## dissociation of SiOC(CF<sub>3</sub>)(CHC(CF<sub>3</sub>)(O))* into hfac* and Si* on Ru(0001), hfac: hexafluoroacetylacetonate
RPBE//rev-vdW-DF2 results
activation barrier from the adsorbed reactant: 0.53 eV

## *CH3C(CH)N → *CH3C(C)N + *H over Mo(321)
r2SCAN+rVV10//rev-vdW-DF2 results
remark: the same calculation in rev-vdW-DF2 missed its lab check
activation barrier from the adsorbed reactant: 0.75 eV

## the reaction AlHCl* → AlH* + Cl* on Ni(111)
r2SCAN+rVV10//rev-vdW-DF2 results
remark: the same calculation in rev-vdW-DF2 missed its lab check
activation barrier from the adsorbed reactant: 0.04 eV

## Al(C<sub>2</sub>H<sub>5</sub>)(CH<sub>3</sub>O)(ads) → Al(C<sub>2</sub>H<sub>5</sub>)(ads) + CH<sub>3</sub>O(ads) on Al<sub>3</sub>Ta(110) with Al termination
optB88-vdW//rev-vdW-DF2 results
remark: the same calculation in rev-vdW-DF2 missed its lab check; the saddle has no imaginary mode on a rigid slab; the top lies below the separated reactants or products
activation barrier from the adsorbed reactant: 0.60 eV

## the reaction CH3CO* → CH3C* + O* on Al-terminated RuAl(100)
optB88-vdW//rev-vdW-DF2 results
remark: the same calculation in rev-vdW-DF2 missed its lab check
activation barrier from the adsorbed reactant: 0.56 eV

## elementary step HCN* → CH* + N* over the TiN(100) facet terminated by both nitrogen and titanium
RPBE//rev-vdW-DF2 results
activation barrier from the adsorbed reactant: 2.82 eV
energy of the transition state relative to the gas-phase reactant: 2.75 eV

## Mo(NH<sub>2</sub>)Cl<sub>2</sub>*-to-Mo(HCl)(NH)Cl* conversion on Mo/N-terminated beta-Mo<sub>2</sub>N(001)
RPBE//rev-vdW-DF2 results
remark: only an estimate, as no saddle converged
activation barrier from the adsorbed reactant: 2.19 eV

## reaction SiH2OCH(CH2N(CH3)2)(CH3)* → dmap* + SiH2* on Ni/Si-terminated NiSi(010) (axes b < a < c), dmap: 1-dimethylamino-2-propoxide
RPBE//rev-vdW-DF2 results
activation barrier from the adsorbed reactant: 0.00 eV

## CH<sub>2</sub>NH(ads) → CH<sub>2</sub>(ads) + NH(ads) on NbSi<sub>2</sub>(10-12) with Si termination
RPBE//rev-vdW-DF2 results
remark: the surface itself rearranges
activation barrier from the adsorbed reactant: 1.05 eV
energy of the transition state relative to the gas-phase reactant: -0.08 eV

## reaction cyclo[CH2CH2CHCHCH]* → CpH* + H* on Al-terminated γ-TiAl(110)
optB88-vdW//rev-vdW-DF2 results
remark: the same calculation in rev-vdW-DF2 missed its lab check
activation barrier from the adsorbed reactant: 0.97 eV

## BH* dissociation to B* and H* on the Ir(211) surface
r2SCAN+rVV10//rev-vdW-DF2 results
remark: the same calculation in rev-vdW-DF2 missed its lab check; the saddle is mainly another motion than the bond's breaking
activation barrier from the adsorbed reactant: 0.23 eV

## dissociation step *Si(CH<sub>3</sub>)<sub>3</sub> → *Si(CH<sub>3</sub>)<sub>2</sub> + *CH<sub>3</sub> on the Al-terminated (001) facet of theta-phase CuAl<sub>2</sub>
rev-vdW-DF2 results
remark: this method missed its lab check
activation barrier from the adsorbed reactant: 0.96 eV

## the reaction SiBrCl2* → SiBrCl* + Cl* on Si-terminated C49-TiSi2(021) (axes a < c < b)
RPBE//rev-vdW-DF2 results
remark: the saddle has no imaginary mode on a rigid slab; the barrier may be too low, as DFT didn't follow the whole path
activation barrier from the adsorbed reactant: 0.65 eV

## reaction CH2N* → HCN* + H* on Si-terminated ZrSi2(021) (axes c < a < b)
optB88-vdW//rev-vdW-DF2 results
remark: the same calculation in rev-vdW-DF2 missed its lab check
activation barrier from the adsorbed reactant: 1.18 eV

## the reaction BH2N(CH3)2* → BHN(CH3)2* + H* on W(110)
rev-vdW-DF2 results
remark: this method missed its lab check
activation barrier from the adsorbed reactant: 0.44 eV
energy of the transition state relative to the gas-phase reactant: -2.30 eV

## H atom transfer from adsorbed HN(CH<sub>3</sub>)<sub>2</sub> to the Si-terminated (112) surface of tetragonal MoSi<sub>2</sub>, leaving N(CH<sub>3</sub>)<sub>2</sub>*
r2SCAN+rVV10//rev-vdW-DF2 results
remark: the same calculation in rev-vdW-DF2 missed its lab check
activation barrier from the adsorbed reactant: 1.09 eV
energy of the transition state relative to the gas-phase reactant: -0.48 eV

## CH<sub>3</sub>NH<sub>2</sub>* dissociation to CH<sub>2</sub>NH<sub>2</sub>* + H* on Ni-terminated δ-Ni<sub>2</sub>Si(100) (cell axes ordered b < a < c)
optB88-vdW//rev-vdW-DF2 results
remark: the same calculation in rev-vdW-DF2 missed its lab check
activation barrier from the adsorbed reactant: 1.14 eV
energy of the transition state relative to the gas-phase reactant: -0.30 eV

## breakdown of Rh(C<sub>2</sub>H<sub>4</sub>)(PF<sub>3</sub>)<sub>2</sub> already adsorbed on rhodium (111) into Rh(PF<sub>3</sub>)<sub>2</sub>* and C<sub>2</sub>H<sub>4</sub>*
RPBE//rev-vdW-DF2 results
activation barrier from the adsorbed reactant: 0.28 eV

## the reaction Ta((CH3)3CN)(N(CH3)2)2N* → Ta((CH3)3CN)(N(CH3)2)N* + N(CH3)2* on N-terminated ε-TaN(10-11)
r2SCAN+rVV10//rev-vdW-DF2 results
remark: the same calculation in rev-vdW-DF2 missed its lab check
activation barrier from the adsorbed reactant: 0.31 eV

## the reaction CH3CH2CH2CH3* → CH3CH2CH2CH2* + H* on Ru/Si-terminated CsCl-type RuSi(110)
r2SCAN+rVV10//rev-vdW-DF2 results
remark: the same calculation in rev-vdW-DF2 missed its lab check
activation barrier from the adsorbed reactant: 1.08 eV
energy of the transition state relative to the gas-phase reactant: 0.53 eV

## breakdown of CH<sub>3</sub>CH already adsorbed on Al/Ir-terminated IrAl(110) into CH<sub>3</sub>* and CH*
r2SCAN+rVV10//rev-vdW-DF2 results
remark: the same calculation in rev-vdW-DF2 missed its lab check
activation barrier from the adsorbed reactant: 1.39 eV

## CH<sub>2</sub>C* dissociation to CHC* + H* on the CoSi(100) surface exposing both Co and Si
RPBE//rev-vdW-DF2 results
activation barrier from the adsorbed reactant: 1.00 eV

## bond scission of adsorbed COOH that gives CO* and OH* on Si-terminated WSi<sub>2</sub>(112) with the tetragonal crystal structure
r2SCAN+rVV10//rev-vdW-DF2 results
remark: the same calculation in rev-vdW-DF2 missed its lab check
activation barrier from the adsorbed reactant: 0.92 eV

## breakdown of Al(CH<sub>3</sub>)F already adsorbed on Al/Ni-terminated NiAl(110) into AlF* and CH<sub>3</sub>*
optB88-vdW//rev-vdW-DF2 results
remark: the same calculation in rev-vdW-DF2 missed its lab check
activation barrier from the adsorbed reactant: 0.95 eV